First-principles data

1. MgHgZnTe<sub>3</sub> (Imm2, #44): PBEsol formation enthalpy -0.44 eV/atom
2. ScInAl<sub>6</sub>N<sub>8</sub> (Cm, #8): PET-MAD-S 1.6 (machine-learned potential) formation enthalpy -1.41 eV/atom
3. CdGeSe<sub>2</sub> (R3m, #160): LDA (remark: doubtful: it includes the strain energy of another functional's geometry) formation enthalpy -0.14 eV/atom
4. A15 Nb<sub>3</sub>Ga (Pm-3n, #223): r2SCAN+rVV10 (remark: doubtful: it includes the strain energy of another functional's geometry) formation enthalpy -0.24 eV/atom
5. rutile hafnium dioxide (P4<sub>2</sub>/mnm, #136): PBE formation enthalpy -3.52 eV/atom [experiment: HfO2 (monoclinic, P21/c): formation enthalpy = -1117.6 kJ/mol (298 K, combustion calorimetry)]
6. Sn<sub>2</sub>SSe (Amm2, #38): rev-vdW-DF2 formation enthalpy -0.52 eV/atom
7. TlAg<sub>3</sub>Se<sub>2</sub> (C2/m, #12): PBE formation enthalpy -0.17 eV/atom [experiment: TlAg3Se2 (phase not stated): formation enthalpy = -113.5 kJ/mol (298 K, EMF)]
8. WMoTe4 (C2/m), sheet, 1 layer: optB88-vdW formation enthalpy 0.01 eV/atom